Simulation summary

Crystal; Symmetry; System; Functional; Result; measured
MgHgCd₂S₄; I4̄2m, no. 121; -; r2SCAN; "density 4.85 g cm⁻³; decomposition energy (negative if stable) 19 meV/atom; cohesive energy 2.87 eV atom⁻¹"; -
Tm₃CuSi₃; C2/m, no. 12; -; r2SCAN; "density 8.16 g cm⁻³; decomposition energy (negative if stable) 21 meV/atom; density of states at the Fermi energy 0.30 per eV per atom"; -
matlockite-type BaBrF; -; -; r2SCAN; "density 5.13 g cm⁻³; decomposition energy (negative if stable) -66 meV/atom; cohesive energy 4.86 eV atom⁻¹"; density = 4.96 g/cm³ (291 K)
CuAlSeS; I212121; -; r2SCAN; "density 4.20 g cm⁻³; decomposition energy (negative if stable) 9 meV/atom; cohesive energy 4.10 eV atom⁻¹"; -
LiMgSbO₄; P4₁22, no. 91; -; r2SCAN+rVV10; "density 4.61 g cm⁻³; decomposition energy (negative if stable) 16 meV/atom; cohesive energy 4.75 eV atom⁻¹"; -
BiMo₂O₇(O₃); P2₁/m, no. 11; -; r2SCAN+rVV10; "density 5.10 g cm⁻³; decomposition energy (negative if stable) 133 meV/atom; cohesive energy 4.79 eV atom⁻¹"; -
CoOs3; P-6m2; -; r2SCAN; "density 19.56 g cm⁻³; decomposition energy (negative if stable) 119 meV/atom; cohesive energy 7.15 eV atom⁻¹; density of states at the Fermi energy 0.68 per eV per atom"; -
beta-Na₂UO₄; Pbca, no. 61; -; r2SCAN; "density 5.75 g cm⁻³; cohesive energy 5.51 eV atom⁻¹"; Na2UO4 (orthorhombic, Fmmm): density = 5.51 g/cm³
BiSiTe₃; P3̄1m, no. 162; -; r2SCAN+rVV10; "density 6.12 g cm⁻³; decomposition energy (negative if stable) -38 meV/atom; cohesive energy 3.19 eV atom⁻¹"; -
MnIn₂I₈; C2/c, no. 15; -; r2SCAN+U+rVV10; "density 4.81 g cm⁻³; decomposition energy (negative if stable) 24 meV/atom"; -
Sr₂Ir₃O₈; C2/m, no. 12; -; r2SCAN; "density 8.02 g cm⁻³; decomposition energy (negative if stable) 28 meV/atom; cohesive energy 5.28 eV atom⁻¹"; -
Lu2BeSi; P21/m; no spin; r2SCAN; "density 8.21 g cm⁻³; cohesive energy 4.79 eV atom⁻¹; density of states at the Fermi energy 0.691 per eV per atom"; -
Al2Se3; Cc; -; r2SCAN; "density 3.81 g cm⁻³; decomposition energy (negative if stable) -44 meV/atom; cohesive energy 3.96 eV atom⁻¹"; "density = 3.91 g/cm³ (monoclinic); Al2Se3 (phase not stated): cohesive energy = 3.93 eV per atom (heats of formation)"
Mn₂FeTaO₆; R3, no. 146; -; r2SCAN+U; "density 6.49 g cm⁻³; decomposition energy (negative if stable) 7 meV/atom"; -
ZrNb₂O₆; P4₂/mnm, no. 136; -; r2SCAN; "density 5.62 g cm⁻³; cohesive energy 6.97 eV atom⁻¹; density of states at the Fermi energy 0.226 per eV per atom"; -
CuCd₂InSe₄; I4̄2m, no. 121; -; r2SCAN+rVV10; "density 5.69 g cm⁻³; decomposition energy (negative if stable) 8 meV/atom; cohesive energy 3.15 eV atom⁻¹"; -
Ca8Bi4H2O; I4/mmm; -; r2SCAN+rVV10; "density 5.26 g cm⁻³; decomposition energy (negative if stable) 3 meV/atom; cohesive energy 3.69 eV atom⁻¹"; -
KAuF4; I4/mcm; -; r2SCAN; "density 5.07 g cm⁻³; decomposition energy (negative if stable) -109 meV/atom; cohesive energy 3.26 eV atom⁻¹"; density = 5.07 g/cm³ (KBrF4 type, powder, X-ray density)
Chevrel phase CaMo₆S₈; -; -; r2SCAN; "density 5.16 g cm⁻³; decomposition energy (negative if stable) -17 meV/atom; cohesive energy 5.00 eV atom⁻¹; density of states at the Fermi energy 0.68 per eV per atom"; -
SiO₂; Cm, no. 8; -; r2SCAN; "density 1.77 g cm⁻³; decomposition energy (negative if stable) 21 meV/atom; cohesive energy 6.45 eV atom⁻¹"; "SiO2 (phase not stated): cohesive energy = 445.8 kcal/mol (atomization energy per formula unit); SiO2 (γ-tridymite (orthorhombic)): density = 2.26 g/cm³ (293 K)"
δ-Ni₂Al₃; -; -; r2SCAN; "density 4.87 g cm⁻³; decomposition energy (negative if stable) -25 meV/atom; cohesive energy 4.66 eV atom⁻¹; density of states at the Fermi energy 0.23 per eV per atom"; density = 4.76 g/cm³ (hexagonal)
Sr₂NiNbO₆; Fm3̄m, no. 225; -; r2SCAN; "density 5.86 g cm⁻³; decomposition energy (negative if stable) 5 meV/atom; cohesive energy 5.85 eV atom⁻¹; density of states at the Fermi energy 0.13 per eV per atom"; -
rutile (TiO₂); -; -; r2SCAN; "density 4.25 g cm⁻³; cohesive energy 6.76 eV atom⁻¹"; density = 4.26 g/cm³ (rutile, white pigment), cohesive energy = 6.63 eV per atom (rutile)
MnCo2Al4; R-3m; -; r2SCAN; "density 5.03 g cm⁻³; decomposition energy (negative if stable) 21 meV/atom; cohesive energy 4.28 eV atom⁻¹; density of states at the Fermi energy 0.33 per eV per atom"; -